We ran DFT-PBE on Li8CoO6 (P63cm) and found that its unit cell dimension a is 5.489 angstrom, its lattice constant c is 10.89 angstrom, its mass per unit volume is 2.459 g cm⁻³, its nearest-neighbor distance averaged over all atoms is 1.904 angstrom, its shortest O nearest-neighbour distance is 1.748 angstrom and its maximum first-shell bond length around oxygen is 2.159 angstrom.
When tetragonal ordered BaZr0.5Hf0.5O3 (P4/mmm, tetragonal) (Pmmm initial structure) is calculated with DFT (LDA), the energy per atom referenced to the P4/mmm structure is 0.00 meV atom⁻¹.